| crystal | system | method | remark | result |
|---|---|---|---|---|
| (111) surface of silicon with every outermost atom terminated by a single hydrogen atom | etch step (*Si)SiF3 + HCl(g) → *SiH + SiClF3(g) (HCl breaking the last Si-Si back bond), supercell cross-section 1.15 nm² | r2SCAN+rVV10 | its k-points omit Γ, so the gap may be too wide | lowest unoccupied orbital energy ε_LUMO of the slab relative to E_vac (post-step, any volatile product removed) -3.62 eV |
| β-Si3N4(0001) with surface densities of 6.0 nm⁻² for NH2 and 6.0 nm⁻² for NH | band of the antisymmetric C-H stretch of CH3 bonded to C (4 modes per cell) at the reacting site after the step N-H* + Hf(MeCp)2Me(OMe) → N-Hf(MeCp)2(OMe)* + CH4, supercell cross-section 1.5 nm² | r2SCAN+rVV10 | such values missed their lab check in r2SCAN+rVV10; the product may have lower forms | position of the band's lowest-lying mode in the harmonic approximation 3061 cm-1; upper end of the band's harmonic frequency range 3110 cm-1; harmonic frequency (E ⊥ surface) 3099 cm-1; harmonic wavenumber for an electric field parallel to the surface 3084 cm-1 |